Calculated properties

D03 Fe3Ge, Co_Fe (next to 4 Fe and 4 Ge), 1 out of 24 by r2SCAN+rVV10 -> density of states within about 0.4 eV of the Fermi level 0.722 states/eV per atom, spin polarisation near the Fermi level -46.36 %, net spin moment of the cell 55.71 μB, largest spin moment on one atom 2.735 μB
Mg2ZnV2O8 [#12] by AM05 -> volume 11.1 Å³/atom
Zr3Se2 [#139], C_Se, 10% C substitution by HISS -> density of states within about 0.4 eV of the Fermi level 0.313 states/eV per atom
Ge2Si7C (11-20) [#160], t_film = 3.7 Å by sX-LDA -> computed smallest direct gap 0.384 eV
Ni4AlGe [#26] by WC -> density of states within about 0.4 eV of the Fermi level 0.534 states/eV per atom
MoSn2O6 [P42/mnm] by DFT-LDA (remark: doubtful: it includes the strain energy of another functional's geometry) -> formation energy -1.94 eV/atom
CaLaAsSe (11-20) [#160], t_film = 8.6 Å by HSE06 hybrid DFT -> electron affinity 2.74 eV
Ba4SbTe2Br [I4/mmm], (100) surface, 3.4 Å film by SCAN -> computed band gap 1.25 eV